We ran r2SCAN+rVV10 on the etch step *ReF + *F → ReF2(g) (the Re is an adatom, and takes F from the terrace) on Re(0001) with 3.8 F/nm² on the terrace (1.05 nm² surface cell) (remark: not checked against measurements) and found that its reaction energy with the products still adsorbed is -0.16 eV and its energy change to the adsorbed product in its lowest-energy binding mode found is -0.28 eV. We ran r2SCAN-D4/SMD//B3LYP-D4 on the aqueous oxidation of the Si-Si bond of SiH2(OH)-Si(SiH3)2GeH3 (a cluster model of SiGe) by H2O2 (3 further explicit waters, etchant at 1 mol/L, multistep oxidation) (remark: this method missed its lab check) and found that its reactant-complex free energy at 25 °C, referenced to the free reactants is 16.0 kJ/mol, its free energy of intermediate 1 (adduct) at 25 °C with respect to the separated reactants is 61.1 kJ/mol, its relative Gibbs energy of the adduct INT2 (25 °C, separated reactants as zero) is 46.0 kJ/mol, its Gibbs energy of the third transition state relative to the separated reactants (Si-O forms, Si-Si breaks, O-O breaks and H transfer, 25 °C) is 38.5 kJ/mol and its G_rel of the product complex (25 °C, reference: infinitely separated reactants) is -471.7 kJ/mol. When interstitial Li in diamond-cubic Ge (Fd-3m) (charge +1, no free-carrier scattering, 1e20 defects/cm³) is calculated with PBEsol (partly with r2SCAN force constants) + T-matrix and Boltzmann transport (remark: the same calculation in r2SCAN missed its lab check on dopants that give free carriers; the host's gap nearly or wholly closes in this functional), the mean phonon-defect scattering rate at 0.5 THz (force-constant perturbation only) is 0.0019 ns⁻¹, the mean phonon-defect scattering rate at 1 THz (force-constant perturbation only) is 0.045 ns⁻¹, the mean phonon-defect scattering rate at 1.5 THz (force-constant perturbation only) is 0.58 ns⁻¹, the mean phonon-defect scattering rate at 2 THz (force-constant perturbation only) is 8.2 ns⁻¹, the mean phonon-defect scattering rate at 3 THz (force-constant perturbation only) is 25 ns⁻¹ and the mean phonon-defect scattering rate at 4 THz (force-constant perturbation only) is 5.3 ns⁻¹. When the reaction Zn(hfac)2* → Zn(hfac)2(g) at the added Zn atom (originally bonded to 5 F) on ZnF2(110) surface with one added formula unit of ZnF2 (1.65 nm² surface cell) is calculated with RPBE//r2SCAN+rVV10 (remark: not checked against measurements; a structure isn't fully relaxed), the energy to desorb the etch product is -0.98 eV. We ran rev-vdW-DF2 on Hf_Pd in Pd(100) (site depth 1.9 Å) and found that its height of the hafnium atom over the uppermost atoms of the pristine surface is -1.83 Å, its off-centre displacement of the hafnium atom is 0.10 Å, its nearest-neighbor Hf–Pd distance is 2.73 Å, its Bader net atomic charge Q(Hf) is 1.71 e and its greatest distance moved by a host atom is 0.06 Å. When the reaction [C5H9O2]* + Ru(tmm)(CO)3 → [C5H9O2]Ru(tmm)(CO)2* + CO (Ru(tmm)(CO)3 = tricarbonyl(trimethylenemethane)ruthenium) at a full inhibitor layer of pivalic acid (bound by tBuCOOH + OH* → C5H9O2* + H2O; 2.8 per nm²), less one molecule per cell, on amorphous SiO2 surface bearing 4.1 OH groups per nm² (1.45 nm² slab cell, gas phase at 10 Pa) is calculated with transition-state theory on rev-vdW-DF2//r2SCAN+rVV10 (remark: not checked against measurements; an unconfirmed saddle; one patch of a glass that a learned potential made; the slab has a lower form; with estimated vibrations), the log10 of the net rate per site in s⁻¹ at 150 °C, ignoring competing reactions is -15.0, the log10 of the net rate per site in s⁻¹ at 250 °C, ignoring competing reactions is -12.3 and the log10 of the net rate per site in s⁻¹ at 350 °C, ignoring competing reactions is -10.4. When the Sc + Sr system (two neutral atoms in free space) (lowest-energy state found, with respect to the isolated atoms) is calculated with scalar-relativistic ωB97M-V (remark: not checked against measurements), the potential energy of interaction with the atoms 2 Å apart is 4.298 eV, the potential energy of interaction with the atoms 2.2 Å apart is 2.701 eV, the potential energy of interaction with the atoms 2.4 Å apart is 1.710 eV, the potential energy of interaction with the atoms 2.6 Å apart is 1.093 eV, the potential energy of interaction with the atoms 2.8 Å apart is 0.724 eV and the potential energy of interaction with the atoms 3 Å apart is 0.546 eV. When an O atom (bonded to 4 Zn; 3.30 Å from the defect) at an O vacancy (charge +2; the missing O was bonded to 2 In and 2 Zn; nearest metals In at 2.5 Å, Zn at 2.6 Å, Zn at 2.6 Å, Zn at 2.6 Å and In at 2.7 Å) in amorphous oxide with a metal composition of In:Ga:Zn = 5:1:6 is calculated with r²SCAN (remark: not checked against measurements; a learned potential made the glass; without the cell's charged background, about 0.2 eV higher per unit of positive charge; with the core hole its sign may differ), the initial-state O 1s binding energy relative to the average for oxygen in the defect-free film is 0.36 eV and the initial-state chemical shift of the O 1s XPS binding energy from the same atom's defect-free value is 0.27 eV. We ran ωB97X-D3(BJ) on gaseous IrO2Cl (name: chlorodioxoiridium) and found that its Ir–O distance (center to ligand) is 1.665 Å, its distance between Ir and Cl is 2.214 Å, its ∠Cl–Ir–O is 111 deg and its O–Ir–O angle is 139 deg. We ran r2SCAN+rVV10 on (Na, Ga)-codoped ZnO in the rocksalt structure (25% and 25% of cation sites, respectively) (unstressed, disorder represented by a single Zn24Na12Ga12O48 quasirandom cell) (remark: the same calculation in HSE06 missed its lab check) and found that its theoretical band gap (counting any defect levels) is 2.09 eV. We ran transition-state theory on r2SCAN+rVV10 on 1,2-ethanedithiol adsorbed on bare W(110) (1.13 nm² cell) and found that its molecular desorption activation energy from the local Arrhenius slope at 250 °C is 3.07 eV, its log₁₀ of the Arrhenius prefactor for desorption of the intact molecule, in s⁻¹, at 250 °C is 19.5, its log10(k_des/s⁻¹) for molecular desorption at 150 °C is -17.1, its log10(k_des/s⁻¹) for molecular desorption at 250 °C is -10.1, its log10(k_des/s⁻¹) for molecular desorption at 350 °C is -5.4 and its log10(k_des/s⁻¹) for molecular desorption at 450 °C is -2.0. When a Hf atom (bonded to 5 O at 1.91 to 2.16 Å; 1.8 Å into the amorphous HfO2 from the SiO2/HfO2 interface nearest the channel's lower face) in a stack of HfO2-on-SiO2 dielectric stack on the (110) surface of silicon is calculated with r2SCAN ΔSCF on HSE06 geometries (remark: atoms' shifts narrowly missed their lab check; one small model of the interface; a final state kept from drawing electrons into an empty level; the frozen core made Hf's shifts 21% too large in test molecules), the ΔE_B(Hf 4f) referenced to the average line position inside the a-HfO2 layer is 0.77 eV. We ran PBEsol ΔSCF on r2SCAN+rVV10 geometries on an N atom (bonded to 2 C and Al; accepting an H bond from N; one of 3 alike) of intact adsorbed Al(NMe2)3 on Si3N4(0001) (β phase, NH2: 6.0 nm⁻², NH: 6.0 nm⁻²) (adsorbate coverage of 0.67 per nm²) (remark: its lab check passed, but had no case like this) and found that its N 1s core-electron binding energy (CEBE) from the adsorbate-free substrate's vacuum level on a scale anchored to one measured line is 401.38 eV and its E_B(N 1s) − E_B(substrate N 1s) is 0.83 eV. When molybdenum (Mo) (Im-3m) is calculated with RPBE on rescaled r2SCAN geometries (remark: not checked against measurements), the bulk Sharvin conductance per unit area in the [10-1] direction at 300 K is 1.17 ×10¹⁵ S/m². We ran detailed balance with unit sticking on optB88-vdW//rev-vdW-DF2 on cyclo[CH(CH2CH3)CH2CH2CH2CH2CH2] adsorbed on Ru(10-15) (remark: the same calculation in rev-vdW-DF2 missed its lab check on binding energies) and found that its log10 k_des(200 °C) in s⁻¹ is 4.1, its log10 k_des(300 °C) in s⁻¹ is 6.4 and its log10 k_des(400 °C) in s⁻¹ is 7.9. When hydrogen trapped by the aluminum vacancy in Ni2Al3 (P-3m1) (lowest-energy Al site, H coordinated to 1 Ni) is calculated with r²SCAN (remark: not checked against measurements; includes the vacancy's move to another kind of site), the ZPE-uncorrected E_bind(H_i–vacancy) with attraction taken as positive is 0.80 eV and the vacancy trapping energy of interstitial hydrogen with zero-point correction (positive when trapping is favorable) is 0.85 eV. When a C atom (bonded to 3 H and Si) of gaseous diethoxy(methyl)silane (SiHMe(OEt)2) (isolated gas-phase molecule) is calculated with RPBE ΔSCF on r2SCAN+rVV10 geometries, the C 1s XPS binding energy on the vacuum scale with single-line experimental calibration is 289.99 eV and the C 1s core-level shift with respect to C bound to 4 H atoms in gaseous CH4 is -0.85 eV. When the reaction Ga(CH3)3(g) → Ga(CH3)2* + CH3* (dissociative adsorption) at the two atoms of one dimer (bare Ge and bare Ge) on otherwise H-saturated Si(001)(2×1) (2.36 nm² surface cell) is calculated with HSE06-D3(BJ)//r2SCAN+rVV10 (remark: not checked against measurements), the adsorption energy before reaction (negative if bound) is -0.77 eV and the energy change on going from the separated reactants to the product is -2.46 eV. When a H_{i}-Si_{C} pair in carbon (C) (Fd-3m) (charge +1, C1 symmetry, local vibrational mode: the 2nd highest of 2) is calculated with PBEsol at r2SCAN's lattice, the harmonic wavenumber for a supercell of 96 lattice sites with single-k-point sampling is 1864 cm-1. We ran PBEsol at r2SCAN's lattice on S on O's site next to interstitial H in monoclinic HfO2 (P21/c) (charge +1, at a 3-fold site of O, C1 symmetry, local vibrational mode: the 2nd highest of 2, a bend or wag of H across its bond to O) and found that its ω_harm is 877 cm-1. We ran r2SCAN-D4//ωB97X-D3(BJ) on the gas-phase dissociative electron attachment e⁻ + SiH2MeCl → SiHMeCl⁻ + H (remark: not checked against measurements) and found that its minimum energy thermochemically required for the reaction at 0 K is 2.28 eV. When SiH(SiH3)2-Br + H2O (aqueous Si-Br cleavage assisted by HF, cluster model of halogen-etched Si) (1 M etchant, 3 more waters treated explicitly, associative channel) is calculated with ωB97M-V/C-PCM//B3LYP-D4 (remark: this method missed its lab check; the change with temperature is unreliable; rough, as its top isn't a saddle), the log₁₀(k_TST/s⁻¹) per bond (80 °C, [etchant] = 1 M) is 6.6. We ran PBE0-D3(BJ)//ωB97X-D3(BJ) on gaseous HfOI (name: iodooxohafnium) (remark: not checked against measurements) and found that its IP_vert is 7.56 eV, its adiabatic ionisation potential (AIP) is 7.48 eV and its adiabatic electron affinity is 1.85 eV. When an O atom (of a hydroxyl; neighbours In at 2.13 Å (which has 6 O), In at 2.16 Å (5 O), Ga at 2.28 Å (6 O); H at 0.985 Å; 0.99 Å from the defect) at interstitial H (charge +1; as a hydroxyl; nearest metals In at 2.6 Å, Ga at 2.8 Å, In at 2.8 Å, Ga at 3.0 Å and Ga at 3.0 Å) in amorphous In-Ga oxide (In:Ga = 1:1) is calculated with LAK on r2SCAN geometries (remark: such values missed their lab check; a learned potential made the glass), the ¹⁷O quadrupolar coupling constant C_Q is -5.79 MHz and the EFG asymmetry parameter η is 0.14. When [VCl6]⁻(aq) (octahedral coordination, spin singlet) is calculated with B3LYP-D4/C-PCM with 12 explicit outer waters, the av. V–Cl bond distance is 2.278 Å, the number of hydrogen bonds accepted from the solute by outer-shell water molecules is 0.00 and the number of H-bonds accepted by the solute from the outer waters is 2. We ran LAK ΔSCF on r2SCAN geometries on a Zn atom (neighbours O at 1.93, 1.96, 2.00 and 2.02 Å; nearest metal Zn at 2.92 Å; 3.73 Å from the defect) at interstitial H (charge +1; as a hydroxyl; nearest metals Zn at 2.2 Å, Zn at 2.4 Å, Zn at 2.5 Å, Ga at 2.5 Å and In at 2.7 Å) in amorphous In-Ga-Zn oxide (In:Ga:Zn = 1:1:2) (remark: not checked against measurements; a learned potential made the glass; without the cell's charged background, about 0.2 eV higher per unit of positive charge) and found that its Zn 2p core-level binding energy shift relative to the Zn average in the defect-free film is 0.58 eV. When the initial uptake of HfCl4 after the inhibitor N,N-dimethylaniline (100 Pa; a full layer wherever it stays) on bare W(110) versus amorphous SiO2 with 4.1 OH per nm² (precursor at 10 Pa) is calculated with transition-state theory on r2SCAN+rVV10 (no better than guessing on published processes) (remark: this method missed its lab check on sticking probabilities; first steps on ideal surfaces, not a film's selectivity; one patch of a glass that a learned potential made; the limits are for a further step that takes 1 s or no time; the slab has a lower form; this approach missed its lab check on selectivity; uptake on W(110) may be too low), the lower limit of the common logarithm of the W(110)-to-SiO2 uptake-rate ratio at 150 °C is -7.2, the lower limit of the common logarithm of the W(110)-to-SiO2 uptake-rate ratio at 250 °C is -9.2, the lower limit of the common logarithm of the W(110)-to-SiO2 uptake-rate ratio at 350 °C is -10.6, the upper bound on log10 of the uptake-rate ratio, W(110) to SiO2, at 150 °C is 0.0, the upper bound on log10 of the uptake-rate ratio, W(110) to SiO2, at 250 °C is 0.0 and the upper bound on log10 of the uptake-rate ratio, W(110) to SiO2, at 350 °C is 0.0. When one HCl molecule in fluorinated silicate glass (SiOF) containing 7 at.% F (Si36F8O68 cell) (at the bottleneck of one simulation cell, within a ring of 8 Si and 8 O, centered 2.35 Å from the nearest atom of the unperturbed glass, shortest contact H···O 1.61 Å) is calculated with transition-state theory on r2SCAN+rVV10 (remark: not checked against measurements; the glass is a bond-switching model; uncertain by an order of magnitude or more; a real film may be far more permeable), the base-10 logarithm of the gas permeability of that cell in mol/(m·s·Pa) at 200 °C in the dilute limit is -20.4, the base-10 logarithm of the gas permeability of that cell in mol/(m·s·Pa) at 400 °C in the dilute limit is -18.9 and the base-10 logarithm of the gas permeability of that cell in mol/(m·s·Pa) at 900 °C in the dilute limit is -17.2. When the gas-phase reaction Al(N(CH3)2)2(Me-amd) → Al(CH3NC(CH2)NCH3)(N(CH3)2) + HN(CH3)2 (Me-amd: N,N'-dimethylacetamidinate) is calculated with ωB97M(2)//PBE0-D3(BJ) (remark: not checked against measurements), the ΔH_rxn at 298 K is 222.5 kJ/mol. When electron-induced heterolytic cleavage of gas-phase PbBr into the Pb cation and the Br anion is calculated with ωB97M-V//ωB97X-D3(BJ) (remark: not checked against measurements), the minimum energy thermochemically required for the reaction at 0 K is 6.45 eV. We ran HSE on a Si DB backed by three O atoms near the Si(110)/SiO2 interface (4.3 Å into the amorphous SiO2 from interface 2, total charge 0, reaction: Si• + H2 → Si-H + H) (remark: one path at one site in one model; the reactants have a lower arrangement; this method missed its lab check) and found that its E_IS relative to neutral DB + H2(g) is 0.38 eV. When a V_{O}-Zn_{Sn} pair in rutile tin(IV) oxide (charge 0, atom: Sn with 5 O at 1.95 to 2.04 Å, 2.3 Å from the defect) is calculated with HSE06 ΔSCF on r2SCAN geometries (remark: such values missed their lab check, which had only other elements), the ΔBE(Sn 3d) vs. defect-free bulk is 0.61 eV.